crystal; symmetry; observed; theory; remark; E_form [eV atom⁻¹]
Mn2Cu2AsSb; P4mm, #99; -; PET-OMat-S (machine-learned potential); not the ground state; -0.04
AuSbAsCl; R3m, #160; -; PBEsol; -; -0.05
SrSnO3; Imma; -; PBE; -; -2.16
HfMoN2; P-6m2; -; RPBE; doubtful: it includes the strain energy of another functional's geometry; -0.62
Ti2ZrHfSi4; Pmmm, #47; -; PBE+rVV10L; doubtful: it includes the strain energy of another functional's geometry; -0.51
SnCdO2Se; P4/mmm, #123; -; PBE; doubtful: it includes the strain energy of another functional's geometry; -0.72
Ca3BaO; Pm-3m; -; PBE+D3; -; -0.81
dihydrogen monoxide; C2221, #20; H2O (ice, P63/mmc): formation enthalpy -292.72 kJ/mol (298 K); SevenNet-l3i5+D3(BJ) (machine-learned potential); -; -1.03